Calculated properties

| compound | symmetry | theory | lightness (L*) | CIELAB a* | yellowness (b*) | CIE 1976 a,b chroma |
|---|---|---|---|---|---|---|
| LaMg2Ag | Cmcm | r2SCAN | 86 | 0.00 | 1 | 1 |
| Sc5Ru4Au | P4/mmm | r2SCAN | 71 | -2 | 0.00 | 2 |
| Al3ZnSr | Cmcm | r2SCAN | 80 | 3 | -3 | 4 |
| SnGa4In4 | I4/mmm | r2SCAN | 95 | 1 | -1 | 1 |
| Co6Nb2B | Fm-3m | r2SCAN | 84 | -1 | -3 | 3 |
| NiPdGe2 | Pmc21 | r2SCAN | 79 | -1 | 3 | 3 |
| Fe3MnTi2 | R-3m | r2SCAN | 83 | -1 | 9 | 9 |
| Ti8C3As2N3 | P-3m1 | r2SCAN | 77 | 4 | 7 | 8 |